First-principles data

- Ca2Pt7InAs3 (105) surface in I-4m2, No. 119: r2SCAN surface energy γ 1.09 J m⁻²
- Ca7Mg4NiO12 in P3m1, (20-21) surface: r2SCAN surface energy γ 1.18 J m⁻²
- Bi3Nb12ReO36 (10-2) surface in P1, No. 1: r2SCAN (remark: may be polar) surface energy γ 0.78 J m⁻²
- TlAg15Ga16Se24S8 (010) surface in P1, No. 1: r2SCAN surface energy γ 0.48 J m⁻²